DFT results

α-arsenic(III) selenide, Te substituting for Se (Te<sub>Se</sub>), Wyckoff position 4e, coordinated by 2 As at 2.45 Å on average
functional: DD-RSH-CAM
remark: this charge state isn't settled
distance from the Te atom to its nearest neighbour, Se (charge +2): 2.59 Å
displacement of the Te atom from the lattice site (charge +2): 0.72 Å
distance from the Te atom to its nearest neighbour, As (charge +1): 2.65 Å
displacement of the Te atom from the lattice site (charge +1): 0.30 Å
distance from the Te atom to its nearest neighbour, As (charge 0): 2.63 Å
displacement of the Te atom from the lattice site (charge 0): 0.22 Å